DFT results

When TePBr [P3m1] is calculated with HLE17, the directional harmonic mean hole mass ⟨1/m$_h$*⟩⁻¹ is 0.807 m₀. We ran PBEsol on Ag$_2$RbFrTe$_2$ [P-3m1] and found that its cell volume per atom is 35.2 Å3/atom. We ran r²SCAN on SnGe3C2 [P3m1] (+0.8% biaxial strain in the (0001) plane) and found that its out-of-plane strain ε$_⊥$ for the (0001) orientation is -0.283 %. When WZr$_3$SSe$_7$ [Pm] is calculated with rVV10, the density of states within about 0.4 eV of the Fermi energy is 0.467 states/eV per atom. We ran r²SCAN+D3(BJ) on monoclinic Zn2HfSnO6 [P21/c, no. 14] and found that its computed band gap E$_g$ is 3.17 eV. We ran PBEsol on LaCa$_2$Ba [P4/mmm] and found that its Debye temperature from elastic constants is 162.2 K. When Y$_2$NiSiO$_6$ [R-3] is calculated with PBEsol, the cell volume per atom is 10.1 Å3/atom. When Au$_3$PS$_4$ [I-42m] is calculated with r²SCAN, the density of states within about 0.2 eV of the Fermi energy is 0.034 states/eV per atom. When Ni$_2$Ta$_3$ [I4/mmm] is calculated with HSE06, the bulk modulus K is 217 GPa. We ran HSEsol on Fe$_4$Eu$_2$AsP$_3$ [Amm2] (on the lattice of Eu2Pd4AsP3) and found that its computed band gap E$_g$ is 0.00 eV. We ran r²SCAN+D3(BJ)-ATM on Nb$_5$Ta$_2$ [I4/mmm] and found that its density of states within about 0.2 eV of the Fermi energy is 1.386 states/eV per atom. When MoNbTiP$_3$ [R3] is calculated with PET-MAD-S 1.6 (machine-learned potential), the cell volume per atom is 15.1 Å3/atom.